Q: What does PET-OMAD-S (machine-learned potential) give for orthorhombic AsBa2F2PRu2 (Imma) (+1.5% shear strain between [100] and [001])?
A: The energy relative to the unstrained cell is 0.545 meV/atom and the shear stress is 0.587 GPa.

Q: What does PET-OMat-S (machine-learned potential) give for W2Mo2Ni (P1)?
A: The bulk modulus is 241 GPa.